{"formula": "1T-SiTe₂", "xc": "r2SCAN+rVV10", "density of states within about 0.4 eV of the Fermi level [states/eV per atom]": 0.410}
{"formula": "Nb2WCo9", "sg": "P4/mmm", "xc": "DFT-PBEsol", "density of states within about 0.4 eV of the Fermi level [states/eV per atom]": 0.960}
{"formula": "HfZrMoIr", "sg": "F-43m", "case": "neutral Hf-on-Ir antisite, 32-atom cell", "xc": "DFT-HSE06", "density of states within about 0.4 eV of the Fermi level [states/eV per atom]": 0.457}
{"formula": "Y5Au2Sb", "sg": "I4/mcm", "case": "Ag substituting for Au, 1 in 8", "xc": "DFT-r2SCAN", "density of states within about 0.4 eV of the Fermi level [states/eV per atom]": 0.784}
{"formula": "monoclinic Cu₄SnZn₈", "sg": "No. 12", "xc": "DFT-HSE06", "density of states within about 0.4 eV of the Fermi level [states/eV per atom]": 0.250}
{"formula": "hexagonal Ir₃Ti", "sg": "No. 194", "case": "niobium-on-titanium substitution (Nb_Ti), 1-in-6 replacement", "xc": "DFT-HSE06", "density of states within about 0.4 eV of the Fermi level [states/eV per atom]": 0.506}
{"formula": "tetragonal IrN₂Sr₂", "sg": "No. 139", "case": "neutral iridium vacancy (V_Ir), supercell size: 25 atoms", "xc": "r2SCAN+SOC", "density of states within about 0.4 eV of the Fermi level [states/eV per atom]": 0.430}
{"formula": "MgZrGa6", "sg": "P4/mmm", "case": "neutral Zr vacancy, 32-atom cell", "xc": "DFT-r2SCAN", "density of states within about 0.4 eV of the Fermi level [states/eV per atom]": 0.358}
{"formula": "rhombohedral BiLaTeY", "sg": "No. 160", "case": "selenium-on-tellurium substitution (Se_Te), 1-in-7 replacement", "xc": "r2SCAN+D3(BJ)", "density of states within about 0.4 eV of the Fermi level [states/eV per atom]": 0.445}
{"formula": "trigonal CN₂Nb₂V", "sg": "No. 156", "case": "neutral vanadium vacancy (Vac_V) (next to 6 N), supercell size: 48 atoms", "xc": "DFT-HSE06", "density of states within about 0.4 eV of the Fermi level [states/eV per atom]": 0.256, "spin polarisation near the Fermi level [%]": 5.18, "net spin moment of the cell [μB]": 6.036, "largest spin moment on one atom [μB]": 0.801}
{"formula": "trigonal As₄Cu₄Sr₃", "sg": "No. 164", "case": "barium-on-strontium substitution (Ba_Sr) (site 2 of 2), 1-in-9 replacement", "xc": "DFT-r2SCAN", "density of states within about 0.4 eV of the Fermi level [states/eV per atom]": 0.365}
{"formula": "monoclinic CaO₁₀V₄", "sg": "No. 6", "xc": "DFT-r2SCAN", "density of states within about 0.4 eV of the Fermi level [states/eV per atom]": 0.188, "spin polarisation near the Fermi level [%]": 40.51, "largest spin moment on one atom [μB]": 0.616}
{"formula": "cubic CoIrSc₂", "sg": "No. 225", "case": "neutral cobalt-on-iridium antisite (Co_Ir), supercell size: 32 atoms", "xc": "vdW-DF-C09", "density of states within about 0.4 eV of the Fermi level [states/eV per atom]": 0.457, "spin polarisation near the Fermi level [%]": 9.87, "net spin moment of the cell [μB]": 2.132, "largest spin moment on one atom [μB]": 0.408}
{"formula": "tetragonal Mo₂TaW", "sg": "No. 123", "case": "neutral molybdenum vacancy (V_Mo), supercell size: 32 atoms", "xc": "r2SCAN+SOC", "density of states within about 0.4 eV of the Fermi level [states/eV per atom]": 0.557}
{"formula": "trigonal Pt₂Si", "sg": "No. 157", "case": "iron-on-silicon substitution (Fe_Si) (9-fold site), 1-in-9 replacement", "xc": "SCAN+rVV10", "density of states within about 0.4 eV of the Fermi level [states/eV per atom]": 0.274, "spin polarisation near the Fermi level [%]": 4.32, "net spin moment of the cell [μB]": 4.476, "largest spin moment on one atom [μB]": 3.419}
{"formula": "hexagonal GaNi₂Y", "sg": "No. 194", "case": "neutral carbon interstitial (Cᵢ), supercell size: 32 atoms", "xc": "OFR2", "density of states within about 0.4 eV of the Fermi level [states/eV per atom]": 0.609}
{"formula": "trigonal ordered In₂.₅Al₀.₅N₂As", "sg": "No. 156", "case": "neutral nitrogen vacancy (V_N) (site 1 of 4), supercell size: 36 atoms", "xc": "WC", "density of states within about 0.4 eV of the Fermi level [states/eV per atom]": 0.216}
{"formula": "Mg8Rh2Au", "sg": "P-1", "case": "neutral Mg vacancy (next to 1 Au, 6 Mg and 3 Rh), 33-atom cell", "xc": "DFT-HSE06", "density of states within about 0.4 eV of the Fermi level [states/eV per atom]": 0.327}
{"formula": "Fe6Cr2MoMn3", "sg": "Immm", "xc": "DFT-r2SCAN", "remark": "doubtful", "density of states within about 0.4 eV of the Fermi level [states/eV per atom]": 0.996, "spin polarisation near the Fermi level [%]": -9.68, "shear modulus (Hill average) [GPa]": 35.57, "Young's modulus (Hill average) [GPa]": 95.79, "highest zone-centre vibration of the computed cell [cm⁻¹]": 293.7, "largest spin moment on one atom [μB]": 3.015}
{"formula": "cubic BaCa₃Pd", "sg": "No. 221", "case": "nickel-on-palladium substitution (Ni_Pd), 1-in-8 replacement", "xc": "DFT-PBEsol", "density of states within about 0.4 eV of the Fermi level [states/eV per atom]": 0.896}
{"formula": "NbS₃-I", "case": "tantalum-on-niobium substitution (Ta_Nb) (site 1 of 2), 1-in-8 replacement", "xc": "rVV10", "density of states within about 0.4 eV of the Fermi level [states/eV per atom]": 0.190}
{"formula": "triclinic AsBi₆Sb₃Se₄", "sg": "No. 1", "xc": "DFT-r2SCAN", "density of states within about 0.4 eV of the Fermi level [states/eV per atom]": 0.298, "energy of mixing from Bi3Sb2Se2 and Bi3As2Se2 in the C2/m structure [meV/atom]": 4.789}
{"formula": "monoclinic NbS₃Te₃W₂", "sg": "No. 8", "case": "neutral sulfur vacancy (V_S) (site 2 of 3), supercell size: 27 atoms", "xc": "r2SCAN+rVV10", "density of states within about 0.4 eV of the Fermi level [states/eV per atom]": 0.372}
{"formula": "cubic AlCr₆P", "sg": "No. 200", "case": "bismuth-on-phosphorus substitution (Bi_P), 1-in-4 replacement", "xc": "DFT-r2SCAN", "density of states within about 0.4 eV of the Fermi level [states/eV per atom]": 0.698}